DFT results

| Compound | Space group | System | Functional | Remark | True tensile stress (at 10% tensile strain) [GPa] | True tensile stress (at 12.5% tensile strain) [GPa] | True tensile stress (at 15% tensile strain) [GPa] | True tensile stress (at 17.5% tensile strain) [GPa] | True tensile stress (at 20% tensile strain) [GPa] | True tensile stress (at 22.5% tensile strain) [GPa] |
|---|---|---|---|---|---|---|---|---|---|---|
| ZrSi2 (zirconium disilicide) | Cmcm | C49-type, c < a < b, uniaxial tensile stress along [100], other stress components zero | RPBE | past the first instability in r2SCAN | 14.6 | 17.0 | 19.0 | 20.5 | 21.7 | 22.0 |